Calculated properties

According to r2SCAN+D4, CdGeP2S6 [P3] has a mean atomic volume of 22.1 Å^3/atom.